Calculations on the reaction O-H* + MoCl5 → O-MoCl4* + HCl (first ligand exchange) on α-cristobalite SiO2(101) with 4.9 Q3 silanols (single Si-OH) per nm² (1.63 nm² surface cell) with r2SCAN+rVV10 yield a ΔE_ZPE of the intrinsic activation barrier (adsorbed state → TS) of -0.03 eV, a zero-point energy correction to the transition-state energy relative to the separated reactants of 0.00 eV, a ZPE shift of the initial-state adsorption energy (before reaction) of 0.03 eV and a zero-point energy correction to the reaction energy from the separated reactants to the separated products of -0.12 eV.
With r2SCAN+rVV10, we obtain for the reaction H2(g) + Cl* → H* + HCl(g) (exchange with a surface group; the two bonds swap partners) at a surface Si atom on Cl-terminated Si(001)-(2×1) under −1.5% in-plane strain (2.29 nm² surface cell) a ΔE_ZPE of the intrinsic activation barrier (adsorbed state → TS) of 0.04 eV, a zero-point energy correction to the transition-state energy relative to the separated reactants of 0.08 eV, a ZPE shift of the initial-state adsorption energy (before reaction) of 0.03 eV and a zero-point energy correction to the reaction energy from the separated reactants to the separated products of 0.08 eV.
Calculations on the etch step (*Ge)(*GeF)(*Si)SiF + HF(g) → (*Ge)(*GeF)SiF2 + *SiH (HF breaking the Si-Si back bond) on fluorine-passivated Si0.5Ge0.5(100)-2×1 surface with a single F bonded to every dimer atom (central Si, starting bonds to F/Si/Ge/Ge = 1.59/2.35/2.39/2.47 Å, dissociation of the 2.35 Å bond, 1.22 nm² per cell) with r2SCAN+rVV10 (remark: one random arrangement of the alloy) yield a vibrational zero-point correction to ΔE‡ with respect to the pre-reaction adsorption complex of -0.10 eV, a ZPE correction to the transition-state energy relative to the separated reactants of -0.03 eV, a zero-point energy term in the adsorption energy of the pre-reaction complex of 0.07 eV and a ZPE correction to the reaction energy (separated reactants → product) of 0.03 eV.
With r2SCAN+rVV10, we obtain for the reaction H* + H* → H2(g) (recombinative desorption) with one atom from each of two neighbouring top atoms that aren't dimerised (GeH-H and GeH-H) on H-terminated Ge(001)-(2×1) under −1.5% in-plane strain (2.48 nm² surface cell) a zero-point correction to the activation barrier of -0.14 eV and a ZPE(separated products) − ZPE(initial state) of -0.13 eV.